DFT results

Within r²SCAN, the (010) surface plane of orthorhombic Se₃Sn₂ (space group Pnma, no. 62) (6.0 Å film) (remark: doubtful: the cells may differ in a second way, such as a distortion that only some of them made, so their differences needn't come from the stated change) is found to have an E_vac − E_VBM of 5.93 eV. Within GGA-PBEsol, an Oᵢ× center in tetragonal Nb₄NiP (space group P4/mcc, no. 124) (24-atom cell) is found to have a density of states within about 0.4 eV of the Fermi energy of 0.771 states/eV per atom. tetragonal Mo₄Nb (space group I4/m, no. 87) was studied in GGA-PBEsol (remark: without LO-TO splitting), where its highest phonon wavenumber at q = 0 (without LO–TO splitting) equals 268 cm⁻¹. An In_Si center (next to 1 Ge, 4 Si and 5 W) in orthorhombic GeSi₅W₃ (space group Fmm2, no. 42) (1 in 15) was studied in HSE (remark: doubtful: it includes the strain energy of another functional's geometry), where its substitutional energy equals 2.38 eV. The (010) surface plane of orthorhombic Br₃CdIn (space group Pnma, no. 62) (8.1 Å film) was studied in HISS, where its theoretical Eg (direct) equals 4.137 eV. hexagonal BFe₆Ga₂ (space group P6̄2m, no. 189) was studied in GGA-PBEsol, where its V/N equals 11.0 A^3/atom. rhombohedral Pt₅W (space group R32, no. 155) was studied in PET-MAD-S 1.6 (machine-learned potential), where its G_Hill equals 78.84 GPa, its E_VRH equals 215.3 GPa, its elastic stiffness constant C11 equals 385.9 GPa, its elastic stiffness constant C12 equals 213.1 GPa, its elastic stiffness constant C13 equals 196.1 GPa and its elastic stiffness constant C33 equals 414.3 GPa. tetragonal CoV₂ (space group I4/mcm, no. 140) was studied in MACE-MPA-0 (machine-learned potential), where its K0 equals 170 GPa. monoclinic Hf₂SnTe₈Ti (space group P2/m, no. 10) was studied in vdW-DF-cx, where its density of states within about 0.4 eV of the Fermi energy equals 0.400 states/eV per atom. A Sb_Sn center (next to 3 In, 4 Ni and 2 Rh) in orthorhombic In₃Ni₅RhSn₃ (space group Pmm2, no. 25) (1 in 6) was studied in HSE, where its density of states within about 0.4 eV of the Fermi energy equals 0.367 states/eV per atom. cubic Sc₃Sn (space group Pm3̄m, no. 221) was studied in PET-MAD-S 1.6 (machine-learned potential), where its G_Hill equals 31.26 GPa, its E_VRH equals 81.00 GPa, its elastic stiffness constant C11 equals 90.46 GPa, its elastic stiffness constant C12 equals 53.84 GPa, its elastic stiffness constant C44 equals 44.73 GPa and its Poisson's ratio (Hill) equals 0.296. A Bi_Pb center (site 4 of 4) in monoclinic MgPb₄S₂Se₃ (space group Cm, no. 8) (1 in 12) was studied in r²SCAN, where its a equals 7.162 Å, its lattice constant b equals 4.199 Å, its c lattice constant equals 17.79 Å, its average of the 6 shortest interatomic distances from the doping site equals 2.913 Å and its volumetric strain based on volume per atom equals -0.160 %. The (100) surface plane of tetragonal HfNNb₂ (space group P4/nmm, no. 129) (4.9 Å film) was studied in HSE, where its theoretical VBM–CBM gap equals 0.00 eV. A neutral Ti vacancy (site 1 of 2) in Al4Ti3C6 (space group R-3m) (52-atom cell, from the pure elements) was studied in r2SCAN+rVV10, where its E_form equals 9.26 eV. A Bi_Po center in cubic La₄PoTe₃ (space group Pm3̄m, no. 221) (1 in 4) was studied in optB88-vdW (remark: doubtful: it includes the strain energy of another functional's geometry), where its substitutional energy equals 0.26 eV. Within HSE12s, the (11-20) surface of Sr2CoCuP2 (space group P-6m2) (7.8 Å film) is found to have an E_vac − E_VBM of 3.39 eV. Within GGA-PBEsol, a Ni_Pt center (next to 4 Mo and 8 Pt) in orthorhombic MoPt₃ (space group Pmmm, no. 47) (8.33% Ni) is found to have a density of states within about 0.4 eV of the Fermi energy of 0.808 states/eV per atom. A Ru_Ir center in orthorhombic CaIrPtSi₂ (space group Cmme, no. 67) (1 in 6) was studied in r²SCAN, where its a equals 5.848 Å, its lattice constant b equals 5.850 Å, its c lattice constant equals 9.942 Å, its average of the 4 shortest interatomic distances from the doping site equals 2.380 Å and its volumetric strain based on volume per atom equals 0.129 %. Within r2SCAN+D3(BJ), a neutral S-on-Sb antisite (next to 2 S and 4 Te) in Sb2STe2 (space group P-1) (30-atom cell, from the pure elements) is found to have an E_form of 0.89 eV. The (001) surface plane of orthorhombic Ba₃CaMg (space group Cmcm, no. 63) (9.3 Å film) was studied in SCAN+rVV10, where its density of states within about 0.2 eV of the Fermi energy equals 1.543 states/eV per atom. Within GGA-PBEsol, orthorhombic Al₂Ga₃P₃Sb₂ (space group Imm2, no. 44) is found to have a V/N of 23.4 A^3/atom. A Bi_Sr center in antiferrodistortive O₃SrTi (1 in 8) was studied in BEEF-vdW, where its substitutional energy equals 5.55 eV. Within HSEsol+SOC, the (110) surface plane of monoclinic AuLa₂OP₂ (space group C2/m, no. 12) (8.0 Å film) is found to have a theoretical Eg (direct) of 0.962 eV. Within HISS+SOC, a V_Ba× center (site 1 of 2) in trigonal Ba₃Hf₂O₉Y (space group P3̄m1, no. 164) (30-atom cell) is found to have a density of states within about 0.4 eV of the Fermi energy of 0.568 states/eV per atom. Within SCAN+rVV10, tetragonal Ga₃NbTi₄ (space group I4/mmm, no. 139) is found to have a density of states within about 0.4 eV of the Fermi energy of 0.555 states/eV per atom. monoclinic AlGaNSb (space group Cc, no. 9) was studied in MACE-MPA-0 (machine-learned potential), where its G_Hill equals 24.64 GPa, its E_VRH equals 66.88 GPa, its Poisson's ratio (Hill) equals 0.357, its polycrystalline longitudinal elastic wave velocity vl equals 4.614 km s⁻¹, its transverse elastic wave velocity in the polycrystal equals 2.175 km s⁻¹ and its Debye temperature derived from elastic moduli equals 275.4 K. A Fᵢ× center in rhombohedral CrS₈Sb₃ (space group R3̄m, no. 166) (24-atom cell) was studied in HSE12s, where its total spin moment ms of the cell equals 4.252 Bohr magnetons and its max. atomic spin moment ms equals 2.844 Bohr magnetons. Within DFT-LDA, monoclinic AlLaNbO₈Ta (space group P2, no. 3) (remark: doubtful: it includes the strain energy of another functional's geometry) is found to have an enthalpy of formation of -3.28 eV per atom. A Cd_Si center in beta-N₄Si₃ (1 in 18) was studied in SevenNet-l3i5 (machine-learned potential), where its substitutional energy equals 7.81 eV. Within HSE, the (101) surface plane of tetragonal Al₃Co₂Cu (space group P4/mmm, no. 123) (8.1 Å film) (remark: doubtful: it includes the strain energy of another functional's geometry) is found to have a surface formation energy of 1.67 J/m^2. A neutral O interstitial in CaH2ZnSiO5 (space group Cc) (40-atom cell, from the pure elements) was studied in DFT-LDA (remark: doubtful: it includes the strain energy of another functional's geometry), where its E_form equals 0.69 eV. A Zr_Nb center in trigonal NbS (space group P3m1, no. 156) (1 in 18) was studied in GGA-PBEsol, where its substitutional energy equals -1.26 eV.